DFT results

crystal; symmetry; method; net moment [μB per atom]
ordered ScGe0.25Si0.75; Pmm2; PBEsol; 0.00
Sc3TcAl3Ge2; P-62m; r²SCAN; 0.00
zirconium pentatelluride; Cmcm; optB86b-vdW; 0.00
In4Sn; P21/m; r²SCAN+rVV10; 0.00
YAl2C2; P-3m1; r²SCAN; 0.00
LaNi2GeP; I4mm; r²SCAN+rVV10; 0.00
Li2ScCuSb2; P3m1; r²SCAN; 0.00
LiSr3TaO6; R-3c; r²SCAN; 0.00